First-principles data

Formula  Case  Theory  Minimum Mn-Cu distance [Å]  Bader charge of the Mn solute [e]  Normal expansion relative to the clean grain boundary [Å]  m_Mn, magnetic moment of the Mn solute [μ_B]
Mn at the Σ5 (310)[001] symmetric tilt grain boundary in fcc Cu  substituting for Cu, 2.47 solute atoms per nm²  DFT-r2SCAN  2.63  0.84  0.04  4.17